Calculated properties

[r²SCAN+rVV10] orthorhombic AlHf3N (No. 63): bulk modulus = 166 GPa; vs lab value: AlHf3N (phase not stated): bulk modulus 149 GPa (ceramic)
[r²SCAN+rVV10] hexagonal CuZr5Sb3 (No. 193): bulk modulus = 128 GPa
[DFT (r2SCAN)] monoclinic Al13Ir4 (No. 12): bulk modulus = 148 GPa
[DFT (r2SCAN)] tetragonal LiRbS (No. 129): bulk modulus = 27 GPa